Within PBEsol, the band of the Hf-O stretch of O bonded to Hf and Zn (mixed with the Zn-O stretch of O bonded to Hf and Zn; Si-O stretch of OH bonded to Si; one mode per cell) at the reacting site after the step Zn-O-H* + HfCl4 → Zn-O-HfCl3* + HCl (earlier: ZnMe2 binds at O-H and loses Me as CH4, then H2O replaces the grafted group's Me with OH, releasing CH4) on α-cristobalite SiO2(101) with 4.9 single silanols per nm² (1.6 nm² cell) (remark: not checked against measurements; the product may have lower forms) is found to have a surface-normal component of the infrared intensity per cell of 53 km/mol.
Within PBEsol, the band of the bend of CH bonded to two C and Hf (the 6th highest in wavenumber of 6 such; 2 modes per cell) at the reacting site after the step Si-H* + Hf(MeCp)2Me(OMe) → Si-Hf(MeCp)2(OMe)* + CH4 on Si(100)-(2×1), with one H on each dimer atom (1.2 nm² cell) (remark: not checked against measurements; the product may have lower forms; rough, from few k-points) is found to have a per-cell infrared absorption intensity summed over x and y in the surface plane of 210 km/mol.
The band of the wag of CH2 bonded to C and Ru (the lower in wavenumber of 2 such; one mode per cell) at the reacting site after the step Ru(dmbd)(CO)3 → Ru(dmbd)(CO)2* + CO (dmbd = 2,3-dimethylbutadiene) on β-Si₃N₄(0001) with surface densities of 6.0 nm⁻² for NH₂ and 6.0 nm⁻² for NH (A_cell = 1.5 nm²) was studied in PBEsol (remark: not checked against measurements; the product may have lower forms), where its surface-normal component of the infrared intensity per cell equals 1.7 km/mol.
The band of the N-C stretch of CH3 bonded to N (mixed with the C-C stretch of CH3 bonded to C; rock of CH3 bonded to C; one mode per cell) at the reacting site after the step Ge-H* + Hf(NEtMe)4 → Ge-NEtMe* + HfH(NEtMe)3 on Ge(100)-(2×1), with one H on each dimer atom (1.3 nm² cell) was studied in PBEsol (remark: not checked against measurements; the product may have lower forms), where its surface-normal component of the infrared intensity per cell equals 9.7 km/mol.
The band of the antisymmetric Ru-C stretch of CH bonded to two C and Ru (2 modes per cell) at the reacting site after the step O-H* + RuCp2 → O-Ru(C5H5)* + CpH on hydroxylated alpha-Al₂O₃ (0001) carrying 15.3 × 10¹⁴ bridging OH/cm² (A_cell = 1.4 nm²) was studied in PBEsol (remark: not checked against measurements; the product may have lower forms; less sure, as it couples to atoms that were held), where its surface-normal component of the infrared intensity per cell equals 1.0 km/mol.
The band of the bend of OH bonded to two Hf (mixed with the bend of CH bonded to two C and Hf; one mode per cell) at the reacting site after the step O-H* + HfCp2Cl2 → O-Hf(C5H5)2Cl* + HCl on hydroxylated m-HfO₂(-111) with 2.3 terminal and 2.3 bridging OH groups per nm² (A_cell = 1.3 nm²) was studied in rev-vdW-DF2 (remark: not checked against measurements; the product may have lower forms), where its surface-normal component of the infrared intensity per cell equals 1.8 km/mol.
The band of the in-plane vibration of H bonded to three Rh (the lower in wavenumber of 2 such; one mode per cell) at the reacting site after the step SiH2Cl* → SiH2* + Cl* (earlier: SiH2Cl2 dissociates at its bond to Cl) on bare Rh(111) (1.0 nm² cell) was studied in rev-vdW-DF2 (remark: not checked against measurements; the product may have lower forms), where its surface-normal component of the infrared intensity per cell equals 0.0 km/mol.
Within PBEsol, the band of the O-H stretch of OH bonded to Ga and Zn (one mode per cell) at the reacting site after the step O-H* + O-AlCl2* → (O)2AlCl* + HCl (earlier: AlCl3 monomer binds at O-H and loses Cl as HCl) on amorphous InGaZnO4 with 6.9 OH per nm² (1.2 nm² cell) (remark: not checked against measurements; one small patch, and a learned potential made the glass; other bonds also changed, which the equation doesn't show; the product may have lower forms) is found to have a surface-normal component of the infrared intensity per cell of 23 km/mol.
The band of the skeletal bend at N bonded to two C and two W (mixed with the antisymmetric W-N stretch of N bonded to two C and two W; the 2nd highest in wavenumber of 3 such; one mode per cell) at the reacting site after the step SiMe3(NMe2) → SiMe3* + NMe2* on pristine W(110) (A_cell = 1.1 nm²) was studied in r²SCAN+rVV10 (remark: not checked against measurements; the product may have lower forms), where its surface-normal component of the infrared intensity per cell equals 0.0 km/mol.
Within r²SCAN+rVV10, the band of the antisymmetric N-C stretch of CH3 bonded to N (mixed with the rock of CH3 bonded to N; one mode per cell) at the reacting site after the step SiMe3* → SiMe2* + Me* (earlier: SiMe3(NMe2) dissociates at its bond to NMe2) on pristine Ru(0001) (A_cell = 1.0 nm²) (remark: not checked against measurements; the product may have lower forms) is found to have a surface-normal component of the infrared intensity per cell of 0.0 km/mol.
The band of the symmetric Mo-N stretch of NH bonded to two Mo and N (mixed with the skeletal bend at NH bonded to two Mo and N; one mode per cell) at the reacting site after the step N2H4 → NHNH2* + H* (N2H4 dissociates at a bond to H) on Mo(110) with a (2×1) half-layer of O in threefold hollows (A_cell = 1.1 nm²) was studied in rev-vdW-DF2 (remark: not checked against measurements; the product may have lower forms), where its surface-normal component of the infrared intensity per cell equals 0.8 km/mol.
Within rev-vdW-DF2, the band of the torsion of CH3 bonded to N (one mode per cell) at the reacting site after the step SiMe3(NMe2) → SiMe3* + NMe2* on pristine Al(111) (A_cell = 1.1 nm²) (remark: not checked against measurements; the product may have lower forms) is found to have a surface-normal component of the infrared intensity per cell of 0.7 km/mol.